DFT results

N diffusion into the stepped Rh(211) surface, N coverage 5.6 nm⁻² (4 per cell), least strongly bound atom, lowest-energy adsorption site → lowest-energy subsurface site (depth ≤ 2.15 Å), others stay on the surface by RPBE + harmonic transition-state theory on rescaled rev-vdW-DF2 geometries and vibrations (remark: not checked against measurements; metastable, as a structure with two adatoms bonded lies lower) -> log₁₀ rate constant (s⁻¹) at 200 °C 2.4, log₁₀ rate constant (s⁻¹) at 300 °C 4.2, log₁₀ rate constant (s⁻¹) at 400 °C 5.4
adsorbed CH3OH → adsorbed CH3O + adsorbed H on Ru(10-15) bearing 1.2 adsorbed chd per nm², 1.69 nm² cell, chd: 1,3-cyclohexadiene by harmonic transition-state theory on RPBE//rev-vdW-DF2 -> log10 kf(200 °C) in s⁻¹ 9.3, log10 kf(300 °C) in s⁻¹ 9.9, log10 kf(400 °C) in s⁻¹ 10.4, log10 of the site-normalized backward rate constant in s⁻¹ at unit coverages, 300 °C 2.5
amorphous 2:1:2 indium-gallium-zinc oxide, O atom (of those within 4 Å) whose 1s level changes most at an O vacancy (charge +2) by r2SCAN with a full core hole (remark: such values missed their lab check; a learned potential made the glass; some sites include a lasting rearrangement of the glass) -> 1σ of the O K-edge XANES centroid (N = 31 sites) 0.23 eV, mean O K-edge absorption centroid energy of the 3 O atoms bonded to 2 In and 1 Ga (window 528–548 eV, broadening 1 eV, energy scale calibrated to the measured peak of ZnO) 538.55 eV, O K-edge XAS centroid (528–548 eV, 1 eV broadening, calibrated to the measured ZnO peak, averaged over the 5 O sites bonded to 2 In, 1 Ga and 1 Zn) 538.33 eV, mean O K-edge absorption centroid energy of the 3 O atoms bonded to 2 In and 2 Zn (window 528–548 eV, broadening 1 eV, energy scale calibrated to the measured peak of ZnO) 538.29 eV, mean O K-edge absorption centroid energy of the 3 O atoms bonded to 3 In and 1 Zn (window 528–548 eV, broadening 1 eV, energy scale calibrated to the measured peak of ZnO) 538.42 eV, O K-edge XAS centroid (528–548 eV, 1 eV broadening, calibrated to the measured ZnO peak, averaged over the 4 O sites bonded to 1 In, 1 Ga and 1 Zn) 538.51 eV
cleavage of the Si-C bond in SiF3-CH2F by aqueous F⁻, a cluster model for as-deposited and plasma-treated low-k dielectrics, associative attack at 1 molar etchant, with 3 more water molecules included explicitly by r2SCAN-D4/SMD//B3LYP-D4 (remark: this method missed its lab check) -> G(first intermediate, adduct) − G(separated reactants) at 25 °C -36.6 kJ/mol, ΔG‡(TS2) with respect to the separated reactants for Si–O bond formation at 25 °C -17.2 kJ/mol, relative Gibbs energy of the adduct INT2 (25 °C, separated reactants as zero) -25.8 kJ/mol, ΔG of TS3 relative to separated reactants (Si–C bond breaking, H transfer, 25 °C) 69.4 kJ/mol, G(product complex) − G(separated reactants) at 25 °C -143.7 kJ/mol
Si dangling bond backed by N_2O, with added S, in the interface region of Si4O5N2 on a Si(001) substrate, in the amorphous Si4O5N2, 1.9 Å away from interface 1 by TASK (remark: one site in one model; a lower structure may be missing; the same calculation in HSE06 missed its lab check) -> 0/-1 CTL with respect to the VBM of Si 0.02 eV
AlN(10-10) with each topmost Al capped by one OH and each topmost N by one H, etch step *Al + *NH + HF(g) + HF(g) → *Al-F + *NH-H + HF(g) (HF splitting its H-F bond over Al and NH, with a second HF as the proton's relay), 0.93 nm² surface cell by rev-vdW-DF2//r2SCAN+rVV10 (remark: not checked against measurements; other bonds change too; the surface is metastable, as it has a lower form) -> ΔE (separated reactants → separated products) -0.07 eV, reaction energy ΔEr (free reactants to adsorbed products, desorption excluded) -0.74 eV, desorption energy of the gas-phase product 0.67 eV
HfZrO4 (HZO) in Pc, lanthanum-for-zirconium substitution paired with an yttrium-for-hafnium substitution, chemically ordered alloy, most stable configuration at every charge state by hybrid DFT (HSE06) (remark: the pair may not be bound; not checked against measurements) -> V_rel (q = -2, EF = VBM) 21.7 Å^3, relaxation volume at charge -2, Fermi level at the bottom of the conduction band 18.2 Å^3, dΔE_f/dε for (001) in-plane biaxial strain (positive in tension), q = -2, εF = 0 at the VBM -382 meV/%, strain derivative of the defect formation energy under uniaxial tension along [100], charge state -2, Fermi level at the VBM -62 meV/%
Ti-for-Ru substitution at the Σ7 [-111] (321) symmetrical tilt GB of RuAl (CsCl prototype), solute coverage 1.0 atoms/nm² by PBEsol + Landauer transport (remark: the same calculation in r2SCAN missed its lab check on pure metals' clean boundaries; may not be converged) -> solute contribution to the specific grain boundary resistance 0.010 fΩ m², specific resistance (resistance × area) 1.07 fΩ m², average probability of electron reflection 59.5 %, conductance per area from the Landauer formula 0.5535 ×10¹⁵ S/m²
P42/nmc tetragonal Hf0.75Zr0.25O2, Mg on 6.25% of cation sites, compensating O vacancies on 3.12% of O sites, stress-free, Hf23Zr7Mg2O62 SQS supercell, one configuration by DFT (PBEsol) (remark: not checked against measurements; the tetragonal cell is distorted, and is tetragonal only on average) -> short lattice constant of the pseudocubic cell 5.066 Å, intermediate pseudocubic lattice parameter 5.066 Å, pseudocubic long-axis length 5.135 Å
non-crystalline Ga-Zn oxide of metal composition Ga:Zn = 1:1, O atom (bonded to 3 Ga; 3.64 Å from the defect) at interstitial H (charge -1; as H on metal; nearest metals Zn at 1.6 Å, Zn at 2.0 Å, Zn at 3.2 Å, Ga at 3.2 Å and Zn at 3.5 Å) by LAK on r2SCAN geometries (remark: such values missed their lab check; a learned potential made the glass; usually not the lowest form at this charge) -> C_Q (e²qQ/h) of ¹⁷O 5.29 MHz
Si(100)-(2×1), with one OH and one H on each dimer, and every OH on the same side of the row, band of the antisymmetric deformation of CH3 bonded to N (mixed with the antisymmetric deformation of CH3 bonded to C; the lower in wavenumber of 2 such; 3 modes per cell) at the reacting site after the step O-H* + Hf(NEtMe)4 → O-Hf(NEtMe)3* + HNEtMe, 1.2 nm² cell by DFT (PBEsol) (remark: not checked against measurements; the product may have lower forms) -> infrared band strength per cell for out-of-plane polarisation 6.3 km/mol
HCO on Ir(211) with 1.6 hfac nm⁻² preadsorbed, 1.82 nm² cell, hfac: hexafluoroacetylacetonate by rev-vdW-DF2 (remark: this method missed its lab check on clean surfaces) -> ΔEf (vs. CH4(g), H2O(g), H2(g)) 0.63 eV
bare TiN(100), N atom (in C2H6N; bonded to 2 C, and to Ti of the surface) of the adsorbed product of the step HfCp(NMe2)3 → Hf(C5H5)(NMe2)2* + NMe2*, coverage 0.86 per nm² by r2SCAN ΔSCF on r2SCAN+rVV10 geometries (remark: not checked against measurements; the program warned about the relaxation's electronic state; the product may have lower forms; the hole is probably overscreened in this small cell) -> core-level N 1s binding-energy shift (relative to N bonded to 2 C and Hf in gaseous HfCp(NMe2)3, a mean over 3 such atoms, after adding the adsorbate-free surface's work function) -2.17 eV, final-state (screening) part of the N 1s shift (relative to N bonded to 2 C and Hf in gaseous HfCp(NMe2)3, a mean over 3 such atoms, after adding the adsorbate-free surface's work function) -1.97 eV
wurtzite GaN in P63mc, Li on Ga's site next to Mn on Ga's site, charge 0, spin 1, about Cs symmetry, nucleus: N with 1 Mn at 1.71 Å, 2 Ga at 2.00 Å and 1 Li at 2.27 Å, 1.71 Å from the atom with the most spin by DD-PBE0 on HSE06 geometries -> isotropic part of the nitrogen-14 hyperfine tensor -2.68 MHz, axial part b of the ¹⁴N hyperfine interaction (A∥ = a_iso + 2b) -1.98 MHz, quadrupolar coupling constant CQ for nitrogen-14 1.04 MHz, integrated spin magnetization in the atom's Voronoi volume -0.035 electrons
amorphous fluorinated silicon oxide (SiOF) with 7 at.% fluorine (simulation cell Si36F8O68), reaction Si-O + H2S → Si-SH + H-O of one molecule with one Si-O bond, at one 1.62 Å bond picked for a low transition state, with the attacked Si bonded to 1 F and 3 O, and the leaving O to 2 Si at an angle of 122° to the bond, with the molecule beside it, before it reacts by r2SCAN+rVV10 (remark: the glass is a bond-switching model) -> distance of the departing oxygen atom from the attacked silicon atom 1.62 Å, distance of the molecule's sulfur atom from the attacked silicon atom 3.70 Å, distance d(S–H) between the molecule's S and the H being transferred 1.34 Å, O(leaving)–H(transferred) distance 3.36 Å
W substituting for Ni at the coincidence interface of NiAl(110) with N-terminated wurtzite AlN(000-1), solute in place of Ni, 2.9 Å away from the interface plane, areal density one solute per 0.93 nm², 8:11 cell matching, rotation angle 12.4°, AlN in-plane strains of 3.7% and -2.7% by DFT (r2SCAN) (remark: not checked against measurements; an idealized interface, with no sites tried inside the AlN) -> energy change on moving the solute from a substitutional site in bulk NiAl to the segregation site -0.23 eV
amorphous HfO2 on amorphous In2O3, O vacancy with 2 N in place of 2 O beside it (charge +5; spin moment 1 μB; 0.7 Å into the amorphous In2O3 from the interface; nearest its centre are Hf at 1.1 Å, O at 1.2 Å and N at 2.1 Å) in a stack by PBEsol on HSE06 geometries (remark: atoms' shifts narrowly missed their lab check; one small model of the interface; includes a wider rearrangement of the stack; an unsure alignment; atoms move off their sites; the defect has rebonded away from its first site) -> initial-state O 1s core-level shift (CLS) in binding energy due to the defect for a single atom at 3.9 Å from its centre (higher in value of 2 inequivalent sites there) 0.55 eV, defect-induced initial-state O 1s core-level shift for one atom 4.0 Å from the defect center 0.13 eV, defect-induced initial-state O 1s core-level shift for one atom 4.5 Å from the defect center 0.27 eV, defect-induced initial-state In 3d core-level shift for one atom 4.7 Å from the defect center -0.23 eV, defect-induced initial-state O 1s core-level shift for one atom 4.8 Å from the defect center 0.26 eV, defect-induced initial-state O 1s core-level shift for one atom 5.0 Å from the defect center -0.01 eV
amorphous 2:1:3 indium-gallium-zinc oxide, O atom (bonded to 2 Ga and 1 Zn at 1.83 to 2.14 Å), non-defective cell, melt-quench realization 3 by DFT (r2SCAN) (remark: such values missed their lab check; a learned potential made the glass) -> C_Q (e²qQ/h) of ¹⁷O 3.31 MHz, asymmetry parameter η of the electric field gradient tensor 0.76
theta-aluminum oxide in C2/m, vacant oxygen site paired with interstitial hydrogen, charge 0, spin 1/2, on the O site with 3 Al at a mean 1.79 Å, about Cs symmetry, nucleus: O with 3 Al at 1.76 to 1.86 Å, 1.76 Å from the atom with the most spin, mean of 2 alike by hybrid DFT (HSE06) (remark: this charge is never the stable one) -> Fermi contact hyperfine coupling a_iso of ¹⁷O -47.7 MHz, anisotropic ¹⁷O hyperfine coupling constant b (A∥ = a + 2b) -5.33 MHz, ¹⁷O quadrupolar coupling constant CQ 2.71 MHz, ηQ 0.16, integrated spin magnetization in the atom's Voronoi volume 0.040 electrons, net s-electron spin within the atom's projector augmented-wave sphere 0.005 electrons
N2O bound to hydroxylated monoclinic HfO2(001), areal density of bridging OH 7.6/nm², not dissociated, surface concentration 0.95E14 cm-2 by HSE06-D3//r2SCAN+rVV10 (remark: not checked against measurements) -> adsorption energy, defined as E(adsorbate/surface) − E(surface) − E(free adsorbate) -0.34 eV
reactant complex of the gas-phase ligand exchange NiH(tmeda)Cl + BH3 → NiH2(tmeda) + BH2Cl, triplet; tmeda: tetramethylethylenediamine by r2SCAN-D4//ωB97X-D3(BJ) (ωB97X-V for some structures) (remark: not checked against measurements; a ground state's spin is unsure) -> relative enthalpy at 298 K (vs. separated reactants) -200.5 kJ/mol
interstitial O in amorphous In-Ga-Zn oxide (In:Ga:Zn = 1:2:1) by DFT (r2SCAN) (remark: a learned potential made the glass; not checked against measurements; it may sooner change its charge at most sites; a lower hop is often missed) -> standard deviation over sites of the lowest single-hop barrier (charge 0, the O-O bond passes to another pair of O) 0.25 eV
H_i in the interface region of Al2O3 on As-terminated GaAs(001), 8.8 Å into the GaAs from interface 1, the upper As-terminated (001) face of GaAs against Al2O3, bonded to 1 As + 1 Ga at charge +1, bonded to 1 Ga at charge -1 by hybrid DFT (HSE06) (remark: one site in one model) -> total spin moment in charge state -1 0.00 μ_B, nearest-neighbor distance of the H atom, to Ga, charge state -1 1.666 Å, q_IAO(H), charge state -1 -0.19 e
non-crystalline Ga-Zn oxide of metal composition Ga:Zn = 1:2, O atom (neighbours Zn at 1.85 Å (which has 3 O), Zn at 1.94 Å (4 O), Zn at 1.99 Å (5 O), Zn at 2.48 Å (5 O)), pristine, quenched model 4, 1 eV broadening, energies calibrated against the measured ZnO peak by r2SCAN with half a core hole (remark: such values missed their lab check; a learned potential made the glass) -> O K-edge XANES onset energy at σ = 0.25 Mb 531.37 eV, E_centroid (O K-edge XAS, 528–548 eV) 538.82 eV, photon energy of the 1st of 3 absorption maxima at the oxygen K edge 535.1 eV, energy of the 2nd of 3 peaks in the O K-edge XANES 539.0 eV, E_peak (O K-edge absorption, peak 3 of 3) 542.0 eV
cubic BN (boron nitride) in F-43m, erbium-for-boron substitution by hybrid DFT (HSE06) (remark: not converged with the cell's size) -> ZPL energy for electron capture by the +1 charge state 5.55 eV, dFC (electron capture, initial charge state +1) 0.68 eV, average vibrational quantum for electron capture by a centre of charge +1 96 meV, classical NMP barrier (e⁻ capture, initial charge state +1) 8.77 eV, PL band maximum ħω_max for radiative capture of a CBM electron in charge state +1 4.87 eV, emission bandwidth at 300 K for electron capture by a center of charge +1 0.61 eV
cubic Cu (copper) in Fm-3m, substrate-free layer, 1.14 nm thick, parallel to the (110) plane, 9-atomic-layer slab, ordered H adsorption on the top side at a coverage of 5.5 × 10¹⁴ atoms/cm² by PBEsol on rescaled r2SCAN geometries (remark: not checked against measurements) -> E_ads per H atom (vs. ½ H2, negative = exothermic, ZPE excluded) -0.24 eV
Si-terminated C49-TiSi2(021) with one Ti atom 1.0 Å below the surface replaced by Mg, a < c < b axis convention, Mg leaves the site on relaxation by rev-vdW-DF2 (remark: the real surface would probably be partly covered by its own adatoms) -> Mg height above the topmost atoms of the clean surface 0.07 Å, Mg offset from the lattice site 1.13 Å, distance between Mg and the closest Si atom 2.60 Å, Bader charge of the magnesium atom 1.44 e, largest host-lattice atomic displacement u_max 0.17 Å
elementary step AlHI2* → AlHI* + I* on D0₂₃-type ZrAl3(110) with Al termination by RPBE//rev-vdW-DF2 (remark: this method puts whole depositions too far uphill) -> reaction energy E_rxn, non-interacting separate adsorbates 0.02 eV
quartz (silicon dioxide) in P3_221, vacant oxygen site paired with a vacant oxygen site, total spin moment of 0 μB in the +2 charge state and 1 μB in the +1 charge state by DFT (r2SCAN) (remark: one charge is never the lowest (negative U); an unsure charge correction) -> ΔQ (+2/+1) 3.27 amu^½ Å, largest atomic displacement between the +2 and +1 charge states 0.54 Å
amorphous 4:1:1 indium-gallium-zinc oxide, In atom (bonded to 6 O; 3.52 Å from the defect) at interstitial H (charge +1; as a hydroxyl; nearest metals Zn at 2.4 Å, Zn at 2.5 Å, In at 2.6 Å, Ga at 2.6 Å and Ga at 2.8 Å) by DFT (r2SCAN) (remark: not checked against measurements; a learned potential made the glass; without the cell's charged background, about 0.2 eV higher per unit of positive charge; with the core hole its sign may differ) -> initial-state In 1s core-level shift (CLS) from the mean In binding energy in the defect-free film 0.47 eV, initial-state In 1s core-level binding energy shift relative to the same atom in the defect-free structure 0.04 eV
non-crystalline In-Ga oxide of metal composition In:Ga = 1:2, In atom (bonded to 5 O at 2.06 to 2.29 Å), non-defective cell, melt-quench realization 5 by HSE06 on r2SCAN geometries (remark: such values missed their lab check, which had only other elements; a learned potential made the glass) -> ¹¹⁵In quadrupole coupling C_Q (eQV_zz/h) -268 MHz
antiferrodistortive STO, silver-for-titanium substitution, total spin moment of 2 μB in the -1 charge state and 1 μB in the -2 charge state by DFT (r2SCAN) (remark: depends on the cell's size; may include a distortion of the host itself; such values missed their lab check) -> ΔE_rel at q = -1, initial geometry q = -2 0.87 eV, S (q = -1, from the q = -2 geometry) 41, effective mode energy in charge state -1, one-dimensional -1/-2 configuration coordinate 15 meV, ΔE_rel at q = -2, initial geometry q = -1 0.89 eV, S (q = -2, from the q = -1 geometry) 39, effective mode energy in charge state -2, one-dimensional -1/-2 configuration coordinate 16 meV